First-principles data

HSE06 gives Ga3AlP2SbAs [P1] (at 2 GPa) a calculated band gap of 1.10 eV.